First-principles data

TiHfLi₂K₂N₄ (I-42m) was studied in PET-OMat-S (machine-learned potential), where its incompressibility equals 61 GPa. A-type lanthanum(III) oxide was studied in HSE06@PBE, where its calculated largest energy gap near the Fermi level equals 5.612 eV and its calculated occupied-unoccupied gap equals 5.612 eV. In experiments on it, the band gap is 5.4 eV. Within optB86b-vdW, a Cr-on-W substitution in MoWGe₂Si₂ (P4mm) (1 in every 4 substituted) is found to have a density of states N(E) averaged over approximately E_F ± 0.4 eV of 0.203 states/eV per atom. Within PBEsol, a neutral missing Zr atom (site 1 of 2) in Zr₃HfO₈ (Amm2) (24-atom supercell) is found to have an average outward breathing displacement of the defect's nearest neighbours of 0.122 angstrom and a maximum host-atom displacement Δr_max of 0.253 angstrom. Within r²SCAN, zirconium disilicide (P2₁/m) is found to have a calculated VBM–CBM gap of 0.00 eV. Experimentally, ZrSi2 (phase not stated) has a band gap of 0 eV (metallic, no gap). silver hydrogen difluoride (R-3m) was studied in PBE, where its a-axis length equals 3.847 angstrom and its cell length c equals 14.04 angstrom. Within r²SCAN, carbon(111) surface (Fd-3m) (H-terminated 8.2 Å slab) is found to have an E_vac − E_VBM of 3.74 eV. dicadmium stannate(010) surface (Pbam) (d_slab = 10.0 Å) was studied in PBE+D3(BJ), where its E_vac − E_VBM equals 5.90 eV. Within PBE, Al₄TaTi(010) surface (Amm2) (d_slab = 3.9 Å) is found to have a vacuum work function of 4.19 eV. Within PBEsol, NbTiBa₂O₆ (P4/mmm) is found to have a density of states N(E) averaged over approximately E_F ± 0.4 eV of 0.213 states/eV per atom. Within PBEsol, Ta4MoWC2N4 (Cm) is found to have a formation enthalpy of -0.96 eV atom⁻¹. Within r²SCAN, MoSTe (R3m) is found to have a calculated VBM–CBM gap of 0.44 eV. Within optB88-vdW, delta′-NbN (P63/mmc) is found to have a density of states N(E) averaged over approximately E_F ± 0.4 eV of 0.212 states/eV per atom. Sn₄SeS₇ (R3m) was studied in PBE, where its average electron effective mass equals 0.39 m_0. Within PBEsol, a neutral missing N atom in a sheet of hafnium nitride iodide (supercell of 24 atoms at an in-plane biaxial strain of -2%) is found to have a height difference Δz between the highest and lowest atoms of 6.967 angstrom, an average outward breathing displacement of the defect's nearest neighbours of 0.021 angstrom and a maximum host-atom displacement Δr_max of 0.076 angstrom. InSc₃N₄(110) surface (P4/mmm) (d_slab = 11.4 Å) was studied in LDA (remark: doubtful: it includes the strain energy of another functional's geometry), where its specific surface energy equals 1.43 J/m².